Calculations on V3NiSb5 (space group Pm) with r²SCAN+rVV10 yield a density of 7.53 g/cm³, an energy above competing phases of 44 meV/atom, a cohesive energy of 3.96 eV/atom and a states at Fermi level of 0.31 per eV per atom.

With r²SCAN+rVV10, we obtain for Ge2Te (space group Pmma) a density of 5.43 g/cm³, an energy above competing phases of 46 meV/atom, a cohesive energy of 3.54 eV/atom and a states at Fermi level of 0.11 per eV per atom.

With r2SCAN meta-GGA, we obtain for Cu4O (space group C2/m) a density of 7.99 g/cm³, an energy above competing phases of 43 meV/atom, a cohesive energy of 3.95 eV/atom and a states at Fermi level of 0.27 per eV per atom.

Calculations on AuSn5Ge (space group Pm) with r2SCAN meta-GGA yield a density of 6.85 g/cm³, an energy above competing phases of 40 meV/atom, a cohesive energy of 3.37 eV/atom and a states at Fermi level of 0.16 per eV per atom.

Calculations on vanadium monoxide (space group Pmmn) with r2SCAN meta-GGA yield a density of 5.72 g/cm³, an energy above competing phases of 35 meV/atom and a cohesive energy of 5.98 eV/atom. When VO (Fm-3m) is measured, the cohesive energy is 1195 kJ/mol (heats of formation). When VO (rock-salt, Fm-3m) is measured, the density is 5.758 g/cm³ (287 K).

Calculations on Sr4ZnO5 (space group Cmcm) with r2SCAN meta-GGA yield a density of 4.99 g/cm³, an energy above competing phases of 80 meV/atom and a cohesive energy of 4.92 eV/atom.

With r2SCAN meta-GGA, we obtain for Ca2PtGeP4 (space group Cmmm) a density of 4.70 g/cm³, an energy above competing phases of 329 meV/atom, a cohesive energy of 4.04 eV/atom and a states at Fermi level of 0.33 per eV per atom.

Calculations on BiFe3O6 (space group Pc) with r²SCAN+U+rVV10 yield a density of 7.02 g/cm³ and an energy above competing phases of 32 meV/atom.

With r2SCAN meta-GGA, we obtain for YZrIrO6 (space group Pna21) a density of 6.99 g/cm³, an energy above competing phases of 66 meV/atom and a cohesive energy of 6.37 eV/atom.

Calculations on KNaTiF6 (space group P4/nmm) with r²SCAN+rVV10 yield a density of 2.67 g/cm³, an energy above competing phases of 8 meV/atom and a cohesive energy of 4.89 eV/atom.

With r2SCAN meta-GGA, we obtain for Mo3Ag2Si5 (space group P4mm) a density of 7.48 g/cm³, an energy above competing phases of 45 meV/atom, a cohesive energy of 4.92 eV/atom and a states at Fermi level of 0.16 per eV per atom.

Calculations on RbAg(NO3)F (space group P-6m2) with r2SCAN meta-GGA yield a density of 3.95 g/cm³, an energy above competing phases of 33 meV/atom and a cohesive energy of 3.60 eV/atom.

With r2SCAN meta-GGA, we obtain for SnGe2 (space group P63/mmc) a density of 6.50 g/cm³, an energy above competing phases of 296 meV/atom, a cohesive energy of 3.38 eV/atom and a states at Fermi level of 0.51 per eV per atom.

With r²SCAN+rVV10, we obtain for hexagonal Y(OH)3 (space group P63/m) a density of 3.91 g/cm³, an energy above competing phases of -28 meV/atom and a cohesive energy of 4.99 eV/atom. Experimentally, it has a density of 3.81 g/cm³ (hexagonal).

Calculations on (AsF3)(BF3) (space group P-1) with r²SCAN+rVV10 yield a density of 2.86 g/cm³, an energy above competing phases of 13 meV/atom and a cohesive energy of 4.48 eV/atom.

Calculations on Co2GaTaS6 (space group P-3m1) with r²SCAN+rVV10 yield a density of 5.59 g/cm³, an energy above competing phases of 197 meV/atom, a cohesive energy of 4.61 eV/atom and a states at Fermi level of 0.26 per eV per atom.